Simulation summary

With transition-state theory on r2SCAN+rVV10, we obtain for one Ne atom in amorphous SiC:H with a hydrogen content of 42 at.% (simulation cell Si40C44H60) (remark: not checked against measurements; the glass is a bond-switching model; uncertain by an order of magnitude or more; a real film may be far more permeable) a decadic logarithm of the gas permeability coefficient in mol/(m s Pa), low-concentration limit, 25 °C, median of 5 model cells of -28.8, a decadic logarithm of the gas permeability coefficient in mol/(m s Pa), low-concentration limit, 200 °C, median of 5 model cells of -23.3 and a decadic logarithm of the gas permeability coefficient in mol/(m s Pa), low-concentration limit, 400 °C, median of 5 model cells of -20.4.
With r2SCAN-D4//ωB97X-D3(BJ), we obtain for the gas-phase adduct of GeCl4 with N2H4 preceding protonolysis to GeCl3NHNH2 and HCl (total electron spin 0) (remark: not checked against measurements) an enthalpy relative to the separated reactants at 298 K of -45.5 kJ/mol.